DFT results

| formula | symmetry | system | method | ΔHf [eV atom⁻¹] | measured |
|---|---|---|---|---|---|
| Ca4N2BrF | R-3m | - | r2SCAN | -1.94 | - |
| MnIrSi | Pnma, orthorhombic | - | r2SCAN | -0.72 | - |
| GaHf3N2 | P63/mmc | - | r2SCAN | -1.41 | - |
| HfCu2P2 | P-3m1 | - | r2SCAN | -0.71 | - |
| ordered Ga₀.₇₅Al₀.₂₅N | Pm, monoclinic | - | r2SCAN | -0.89 | - |
| AuCd-type MoPt | - | - | r2SCAN | -0.35 | - |
| YAgTe₂ | P-42₁m, tetragonal | - | r²SCAN+rVV10 | -1.08 | - |
| V₈O | I4/mmm, tetragonal | - | r2SCAN | -0.54 | - |
| A-site-ordered perovskite YCu₃Mn₄O₁₂ | - | - | r²SCAN+U | -1.86 | - |
| BeGeN₂ | Pna2₁, orthorhombic | - | r²SCAN+rVV10 | -0.81 | - |
| Fe₂CoAl₄ | I4/mmm, tetragonal | - | r2SCAN | -0.29 | - |
| Ca₃Ga₃N₅ | P-1, triclinic | - | r2SCAN | -0.84 | - |
| K3AsO4 | I-42m | - | r2SCAN | -1.83 | K3AsO4 (phase not stated): formation enthalpy -1668.8 kJ/mol (298 K) |
| Bi₂(TeO₄)(TeO₃)₂ | C2/c, monoclinic | - | HSE06 | -0.98 | - |
| Ta₂SbO₆F | Imma, orthorhombic | - | r2SCAN | -2.60 | - |
| MnPd₇ | Fm-3m, cubic | - | r2SCAN | -0.20 | - |
| Co₃In₂Ge₂ | Immm, orthorhombic | - | r2SCAN | 0.10 | - |
| Sr₅Cr₅O₁₄ | R-3m, rhombohedral | - | r²SCAN+U | -2.68 | - |
| InGeTe3 | P-31m | - | r²SCAN+rVV10 | -0.27 | - |
| HfRh₆Ge₃P | P-6m2, hexagonal | - | r2SCAN | -0.70 | - |
| C6H6O8N4 | P21/c | - | r²SCAN+rVV10 | -0.35 | - |
| LaPtSi₂ | Cmcm, orthorhombic | - | r2SCAN | -1.10 | - |
| BaCd | Cmcm, orthorhombic | no spin | r2SCAN | -0.32 | - |
| Hf₂Co₃Ni₄ | C2/m, monoclinic | - | r2SCAN | -0.35 | - |